First-principles data

formula & symmetry & theory & result & measured \\
\hline
MnTe2 & Fd-3m & PBE & density 6.34 g cm⁻³; ΔE vs. competing phases -44 meV/atom; crystal binding energy relative to isolated atoms 3.11 eV per atom; DOS(EF) 0.38 per eV per atom & MnTe2 (Pa-3): density 6.15 g/cm³ (from lattice constant) \\
Os₂ZrSn & Fm3̄m, no. 225 & r²SCAN & density 14.45 g cm⁻³; ΔE vs. competing phases 56 meV/atom; crystal binding energy relative to isolated atoms 6.52 eV per atom & - \\
Li₃LaSb₂ & P3̄m1, no. 164 & HSE06 & theoretical minimum vertical gap between the valence and conduction bands 1.15 eV & - \\
Li₂Mo₂N₃S & P3m1, no. 156 & r2SCAN+rVV10 & heat of formation -0.8 eV per atom & - \\
Cs₃PdH₅ & P4/mbm, no. 127 & r²SCAN & theoretical band gap 2.3 eV & - \\
half-Heusler HfRhBi & - & r2SCAN+rVV10 & total magnetic moment per atom 0.0 μB per atom & - \\
FeRhGe & F-43m & r²SCAN & maximum atomic magnetic moment μ_max 3.10 μ_B; Js 0.73 T; magnitude of the spin polarization at the Fermi level 100 %; energy of the lowest non-ferromagnetic order relative to the ferromagnetic state 146 meV per magnetic atom & - \\
AlP₂O₅N & Fmm2, no. 42 & r²SCAN & density 1.89 g cm⁻³; ΔE vs. competing phases 20 meV/atom; crystal binding energy relative to isolated atoms 5.58 eV per atom & - \\